Computed values

compound  case  theory  remark  result
amorphous Al2O3 film between (111)-oriented platinum electrodes  Al atom (bonded to 3 O at 1.74 to 1.78 Å and 1 Pt at 2.45 Å; 2.1 Å into the amorphous Al2O3 from the electrode's outer plane) in a stack  r²SCAN ΔSCF  atoms' shifts narrowly missed their lab check; one small model of the interface; the oxide's binding energies are probably too high  Al 2p binding energy relative to the Fermi level, calibrated to one measured line 72.91 eV
SiO2 on the polar faces of Al0.25Ga0.75N  mean line of the regular Al atoms inside the Al0.25Ga0.75N in a stack  PBEsol ΔSCF on HSE06 geometries  one small model of the interface  E_VBM(Al0.25Ga0.75N) − E_CL(Al 2p), calibrated to one measured line 72.40 eV
amorphous Al2O3 film between (110)-oriented tungsten electrodes  Al atom (bonded to 5 O at 1.79 to 1.99 Å; 3.9 Å into the amorphous Al2O3 from the electrode's outer plane) in a stack  PBEsol ΔSCF on r²SCAN geometries  atoms' shifts narrowly missed their lab check; one small model of the interface; the stack has a lower, rebuilt form; the oxide's binding energies are probably too high  Al 2p binding energy relative to the Fermi level, calibrated to one measured line 75.11 eV